First-principles data

Within r2SCAN+rVV10 shifted to the HSE06 gap, TlSmGeS4 (P21/m) is found to have a refractive index at 589 nm (along b) of 2.56, a refractive index at 589 nm (at 37° from a) of 2.57 and a refractive index at 589 nm (at 19° from c) of 2.66.
Within DFT (r2SCAN), cubic GaNiPtTi (F-43m) is found to have a states at the Fermi level of 0.78 per eV per atom.